Simulation summary

When the gas-phase oxidative addition of N2H4 to RhH(CO)3 to form RhH(NH2)2(CO)3 is calculated with ωB97M-V//ωB97X-D3(BJ) (remark: this method missed its lab check on transition metals' reaction enthalpies), the enthalpy change from reactants to products at 298 K is -1.4 kJ/mol, the ΔGr at 1 bar and 100 °C is 55.3 kJ/mol, the ΔGr at 1 bar and 200 °C is 70.6 kJ/mol, the ΔGr at 1 bar and 300 °C is 85.6 kJ/mol and the ΔGr at 1 bar and 400 °C is 100.4 kJ/mol. When the protolytic elimination of HCl from ZrCl4 + CH3CH2OH to form Zr(CH3CH2O)Cl3 in the gas phase is calculated with CCSD(T)//ωB97X-D3(BJ) (remark: the same calculation in ωB97M-V missed its lab check on transition metals' reaction enthalpies), the enthalpy change from reactants to products at 298 K is -14.2 kJ/mol. We ran PBE0-D3(BJ)//ωB97X-D3(BJ) on the gas-phase abstraction Cu(P(CH3)3)(acac) + O → Cu(CH3C(O)CHC(CH2)O)(P(CH3)3) + OH (acac: acetylacetonate) (remark: the same calculation in ωB97M-V missed its lab check on transition metals' reaction enthalpies) and found that its enthalpy change from reactants to products at 298 K is -42.8 kJ/mol. When the gas-phase protolysis Pt(CH3)2(cod) + CH3CH(CH3)OH → Pt(CH3CH(CH3)O)(CH3)(cod) + CH4 (cod: 1,5-cyclooctadiene) is calculated with ωB97M-V//ωB97X-D3(BJ) (remark: this method missed its lab check on transition metals' reaction enthalpies), the enthalpy change from reactants to products at 298 K is -27.5 kJ/mol, the ΔGr at 1 bar and 100 °C is -8.3 kJ/mol, the ΔGr at 1 bar and 200 °C is -2.4 kJ/mol, the ΔGr at 1 bar and 300 °C is 3.7 kJ/mol and the ΔGr at 1 bar and 400 °C is 10.0 kJ/mol. When the gas-phase protolysis Rh(CH2CHCH2)3 + CH3C(O)OH → Rh(CH2CHCH2)2(CH3C(O)O) + CH3CHCH2 is calculated with ωB97M-V//ωB97X-D3(BJ) (remark: this method missed its lab check on transition metals' reaction enthalpies), the enthalpy change from reactants to products at 298 K is -43.1 kJ/mol, the ΔGr at 1 bar and 100 °C is -45.7 kJ/mol, the ΔGr at 1 bar and 200 °C is -45.8 kJ/mol, the ΔGr at 1 bar and 300 °C is -45.8 kJ/mol and the ΔGr at 1 bar and 400 °C is -45.6 kJ/mol. We ran r²SCAN-D4//ωB97X-D3(BJ) on the gas-phase abstraction Si(CH3)3(N(CH3)2) + O → Si(CH3)3(N(CH2)(CH3)) + OH and found that its enthalpy change from reactants to products at 298 K is -74.3 kJ/mol. When the protolytic elimination of HF from RuF5 + HI to form RuF4I in the gas phase is calculated with ωB97M-V//ωB97X-D3(BJ) (remark: this method missed its lab check on transition metals' reaction enthalpies), the enthalpy change from reactants to products at 298 K is -111.9 kJ/mol, the ΔGr at 1 bar and 100 °C is -110.3 kJ/mol, the ΔGr at 1 bar and 200 °C is -109.9 kJ/mol, the ΔGr at 1 bar and 300 °C is -109.4 kJ/mol and the ΔGr at 1 bar and 400 °C is -109.0 kJ/mol. We ran CCSD(T)//ωB97X-D3(BJ) on the protolytic elimination of HF from RuF5 + HCOOH to form Ru(HCOO)F4 in the gas phase (remark: the same calculation in ωB97M-V missed its lab check on transition metals' reaction enthalpies) and found that its enthalpy change from reactants to products at 298 K is -105.4 kJ/mol. When the gas-phase protolysis Pt(MeCp)(CH3)3 + CH3C(O)OH → Pt(CH3C(O)O)(CH3)3 + MeCpH (MeCpH: 1-methylcyclopentadiene) is calculated with PBE0-D3(BJ)//ωB97X-D3(BJ) (remark: the same calculation in ωB97M-V missed its lab check on transition metals' reaction enthalpies), the enthalpy change from reactants to products at 298 K is 53.3 kJ/mol. When the homogeneous gas-phase silylation step W(CH3)6 + Si2H6 → W(SiH3)(CH3)5 + SiH3CH3 is calculated with r²SCAN-D4//ωB97X-D3(BJ) (remark: not checked against measurements), the enthalpy change from reactants to products at 298 K is -50.5 kJ/mol. When the gas-phase insertion InF3 + SiHCl → In(SiHClF)F2 is calculated with ωB97M-V//ωB97X-D3(BJ), the enthalpy change from reactants to products at 298 K is -318.8 kJ/mol, the ΔGr at 1 bar and 100 °C is -262.1 kJ/mol, the ΔGr at 1 bar and 200 °C is -246.1 kJ/mol, the ΔGr at 1 bar and 300 °C is -230.0 kJ/mol and the ΔGr at 1 bar and 400 °C is -214.0 kJ/mol. When the protolytic elimination of CH3OH from Si(OCH3)4 + HCl to form SiCl(OCH3)3 in the gas phase is calculated with PBE0-D3(BJ)//ωB97X-D3(BJ), the enthalpy change from reactants to products at 298 K is 4.9 kJ/mol. We ran PBE0-D3(BJ)//ωB97X-D3(BJ) on the abstraction reaction RuCl2(CO)3 + SiCl3 → RuCl(CO)3 + SiCl4 in the gas phase (remark: the same calculation in ωB97M-V missed its lab check on transition metals' reaction enthalpies) and found that its enthalpy change from reactants to products at 298 K is -152.4 kJ/mol. We ran ωB97M-V//ωB97X-D3(BJ) on the protolytic elimination of C2H6 from Al(C2H5)(CH3O)2 + CH3OH to form Al(CH3O)3 in the gas phase and found that its enthalpy change from reactants to products at 298 K is -134.9 kJ/mol, its ΔGr at 1 bar and 100 °C is -126.7 kJ/mol, its ΔGr at 1 bar and 200 °C is -124.1 kJ/mol, its ΔGr at 1 bar and 300 °C is -121.4 kJ/mol and its ΔGr at 1 bar and 400 °C is -118.5 kJ/mol. We ran ωB97M-V//ωB97X-D3(BJ) on the gas-phase ligand-exchange reaction TiBr4 + TiCl4 → TiBr3Cl + TiBrCl3 (remark: not checked against measurements) and found that its enthalpy change from reactants to products at 298 K is 0.1 kJ/mol, its ΔGr at 1 bar and 100 °C is -9.2 kJ/mol, its ΔGr at 1 bar and 200 °C is -11.8 kJ/mol, its ΔGr at 1 bar and 300 °C is -14.4 kJ/mol and its ΔGr at 1 bar and 400 °C is -17.0 kJ/mol. When the gas-phase ligand-exchange reaction SnCl4 + SiH(CH3)3 → SnHCl3 + SiCl(CH3)3 is calculated with PBE0-D3(BJ)//ωB97X-D3(BJ) (remark: not checked against measurements), the enthalpy change from reactants to products at 298 K is -46.3 kJ/mol. We ran ωB97M-V//ωB97X-D3(BJ) on the gas-phase abstraction Ni(EtCp)2 + OH → Ni(cyclo[C(CH2CH2)CHCHCHCH])(EtCp) + H2O (remark: this method missed its lab check on transition metals' reaction enthalpies) and found that its enthalpy change from reactants to products at 298 K is -59.2 kJ/mol, its ΔGr at 1 bar and 100 °C is -53.4 kJ/mol, its ΔGr at 1 bar and 200 °C is -52.3 kJ/mol, its ΔGr at 1 bar and 300 °C is -51.3 kJ/mol and its ΔGr at 1 bar and 400 °C is -50.4 kJ/mol. We ran ωB97M-V//ωB97X-D3(BJ) on the protolytic elimination of HF from WHF5 + H2 to form WH2F4 in the gas phase (remark: this method missed its lab check on transition metals' reaction enthalpies) and found that its enthalpy change from reactants to products at 298 K is 76.9 kJ/mol, its ΔGr at 1 bar and 100 °C is 71.5 kJ/mol, its ΔGr at 1 bar and 200 °C is 70.1 kJ/mol, its ΔGr at 1 bar and 300 °C is 68.8 kJ/mol and its ΔGr at 1 bar and 400 °C is 67.7 kJ/mol. When the gas-phase ligand-exchange reaction NbH3F2 + AlH3 → NbH4F + AlH2F is calculated with r²SCAN-D4//ωB97X-D3(BJ) (remark: not checked against measurements), the enthalpy change from reactants to products at 298 K is 49.0 kJ/mol. We ran PW6B95-D3(BJ)//ωB97X-D3(BJ) on the insertion WBr5(g) + GeH2(g) → W(GeH2Br)Br4(g) (remark: the same calculation in ωB97M-V missed its lab check on transition metals' reaction enthalpies; strong spin-orbit coupling is left out; the bond is only partly broken in the product) and found that its enthalpy change from reactants to products at 298 K is -203.9 kJ/mol. We ran r²SCAN-D4//ωB97X-D3(BJ) on the insertion SiH3N(CH3)2(g) + GeH2(g) → CH3N(CH3)SiH2GeH3(g) and found that its enthalpy change from reactants to products at 298 K is -192.4 kJ/mol. We ran PBE0-D3(BJ)//ωB97X-D3(BJ) on the protolytic ligand substitution of InF3(g) with CH3CH(CH3)OH(g) that produces In(CH3CH(CH3)O)F2(g) and releases HF(g) and found that its enthalpy change from reactants to products at 298 K is 9.6 kJ/mol. We ran r²SCAN-D4//ωB97X-D3(BJ) on the gas-phase ligand-exchange reaction MoOCl3 + SiH2Cl2 → MoH(O)Cl2 + SiHCl3 (remark: not checked against measurements) and found that its enthalpy change from reactants to products at 298 K is 2.1 kJ/mol. When the gas-phase protolysis Ti(N(CH3)2)3Cp + HI → Ti(N(CH3)2)3I + CpH is calculated with PBE0-D3(BJ)//ωB97X-D3(BJ) (remark: the same calculation in ωB97M-V missed its lab check on transition metals' reaction enthalpies), the enthalpy change from reactants to products at 298 K is -55.0 kJ/mol.